{"compound": "interstitial H near the interface of SiO2 on 4H-SiC(1-100)", "system": "0.9 Å into the amorphous SiO2 from interface 1, bonded to 1 O at charge +1, bonded to 1 O at charge -1", "method": "HSE06", "remark": "one site in one model; the H stays a proton, with its electrons on the stack's own atoms", "net spin magnetic moment in charge state -1 [μB]": 0.00, "d(H–O), shortest bond of the H atom, q = -1 [Å]": 0.981, "IAO-based partial atomic charge on H at total charge -1 [e]": 0.37}
{"compound": "an adatom of Hf on free-standing monolayer 2H-WS2", "method": "HSE06", "remark": "the same atoms are lower as another defect; such sites, shapes and spins missed their lab check", "net magnetic moment from spin at q = +2 [μB]": 2, "distance from Hf to the nearest S atom, charge state q = +2 [Å]": 2.45, "elevation of the hafnium atom above the sheet's outer plane of atoms with charge +2 [Å]": 1.60, "Bader charge on Hf (q = +2) [e]": 1.55, "net magnetic moment from spin at q = +1 [μB]": 3, "distance from Hf to the nearest S atom, charge state q = +1 [Å]": 2.53}